Simulation summary

1. Ag2Cu3 (space group R-3m), (10-11) surface, 9.4 Å film: r²SCAN+SOC (remark: doubtful: it includes the strain energy of another functional's geometry) surface energy 1.13 J/m2
2. (110) Ir4Ti4Zr5 surface (space group I4/m, No. 87), 22.4 Å thick film: HSE12 computed band gap 0.00 eV
3. Ir2Cr2C (space group C2/m, No. 12): r2SCAN density of states within about 0.4 eV of the Fermi level 0.754 states/eV per atom
4. Zn2Ge2P3As (space group C2, No. 5): HSE06 (remark: doubtful) electron effective mass 0.35 m_e
5. InMg2SbO6 (space group R3, No. 146), Bi(Sb), 14.3% Bi substitution: HSE06 lattice constant a 5.252 Å, lattice constant c 14.12 Å, mean distance from the doped site to its 6 nearest neighbours 2.085 Å, change in volume per atom 0.664 %
6. MoN (molybdenum mononitride) (space group P6_3/mmc, No. 194), Lu(Mo) (site 1 of 2), 25% Lu substitution: r2SCAN (remark: doubtful: the average over energy may be far from the value at the Fermi level itself, and can even change the other way) density of states within about 0.4 eV of the Fermi level 0.341 states/eV per atom
7. AlAuCaSr (space group Amm2, No. 38): GAM density of states within about 0.2 eV of the Fermi level 0.781 states/eV per atom, mean Fermi velocity 4.616 10⁵ m/s
8. ScSiSe3, free-standing 2D crystal: r²SCAN+D3(BJ) computed widest gap near the Fermi level 1.627 eV, computed gap between filled and empty levels 1.627 eV
9. WCr3Ag2Sc2O16 (space group P-4m2, No. 115): PET-MAD-S 1.6 (machine-learned potential) highest zone-centre vibration of the computed cell 976.0 cm⁻¹, energy of mixing from ScAgCr2O8 and ScAgW2O8 in the I-4m2 structure -14.41 meV/atom
10. GaBAl3N5 (space group Cm, No. 8): PET-OMat-S (machine-learned potential) highest zone-centre vibration of the computed cell 914.0 cm⁻¹
11. (11-20) Sn2Pb3Se4Te surface (space group R3m, No. 160), 4.3 Å thick film: r²SCAN+rVV10 (remark: doubtful: it includes the strain energy of another functional's geometry) surface energy 0.30 J/m2
12. (11-20) ordered In0.5Ga0.5P surface (space group R-3m, No. 166), 4.0 Å thick film: PBEsol computed band gap 0.60 eV [experimental value: bulk In0.5Ga0.5P (phase not stated): band gap = 1.8 eV]
13. kotulskite (palladium monotelluride), Se(Te), 1 in every 16 substituted: r2SCAN density of states within about 0.4 eV of the Fermi level 0.515 states/eV per atom
14. MnTiVS4 (space group Cm), (010) surface, 8.1 Å film: PBEsol (remark: doubtful) surface energy 0.96 J/m2
15. Zn2Ag5Ba (space group Immm, No. 71): PBEsol (remark: without LO-TO splitting) highest zone-center phonon 203 cm-1
16. Ga3Ir4Mn (space group I4/mmm, No. 139), neutral Ga(Mn), 32 atoms per supercell: PBEsol+DMFT largest lasting moment of a d shell in the paramagnet 3.895 μB, largest instantaneous moment of a d shell 4.003 μB